Task: estimate the PBEsol result for the iron nitride Fe3N2 (Pnma).
Answer: K0 256 GPa